Computed values

* c-boron nitride, V_N–C_N, charge +1, spin 1/2, about Cs symmetry, nucleus: B with 4 N at 1.55 to 1.60 Å, 2.41 Å from the atom with the most spin, mean of 2 alike: DD-PBE0 on HSE06 geometries isotropic ¹¹B hyperfine coupling constant 5.41 MHz, A_dip(¹¹B) (A∥ = A_iso + 2A_dip) 0.85 MHz, C_Q(¹¹B) 0.63 MHz, spin-up minus spin-down electron count in the atom's Voronoi cell 0.007 electrons